## NaCl-type cadmium selenide (110), 8.0 Å film
GGA-PBEsol results
surface energy: 0.52 J/m2

## CeRh2P2 in P4/nmm, (100) surface, 8.2 Å film
GGA-PBEsol results
surface energy: 1.44 J/m2

## Mg2Sn2As3 (11-20) in R3m, 8.1 Å film
PET-OMAD-S (machine-learned potential) results
surface energy: 0.56 J/m2

## RuNiGe2 in P4/mmm, (110) surface, 8.6 Å film
PET-OMat-S (machine-learned potential) results
surface energy: 0.68 J/m2

## PtPdGeSi (010) in Pmc2_1, 18.3 Å film
MS2 results
remark: doubtful: it includes the strain energy of another functional's geometry
surface energy: 1.83 J/m2

## CaMg2Sb2 (10-11) in P-3m1, 14.2 Å film
GGA-PBE results
remark: doubtful: it includes the strain energy of another functional's geometry
surface energy: 0.71 J/m2

## SrAg2 in Imma, (110) surface, 8.2 Å film
PBE+D3(BJ) results
remark: doubtful: it includes the strain energy of another functional's geometry
surface energy: 1.00 J/m2

## Ti2Pd3 (001) in Cmcm, 4.6 Å film
EAM (force field) results
remark: doubtful: the cell's symmetry or starting geometry may have kept it from a lower structure
surface energy: 1.49 J/m2

## alpha-titanium (0001), 20.9 Å film
MACE-MPA-0 (machine-learned potential) results
surface energy: 1.87 J/m2
lab value: Ti (P63/mmc): mean surface energy = 1.7 J/m²

## ZrTiO4 in I-4m2, (100) surface, 3.9 Å film
MACE-MPA-0 (machine-learned potential) results
surface energy: 0.52 J/m2

## rock-salt yttrium bismuthide (001) in Fm-3m, 9.4 Å film
PET-OMat-S (machine-learned potential) results
surface energy: 0.48 J/m2

## B4 magnesium selenide (11-20), 4.2 Å film
r²SCAN results
surface energy: 0.45 J/m2